Calculated properties

* tetragonal Sr3SiO5(110) on top of trigonal SiO2(10-10): r2SCAN+rVV10 with HSE06 band edges valence offset (film less substrate) 3.52 eV, conduction offset (film less substrate) 1.26 eV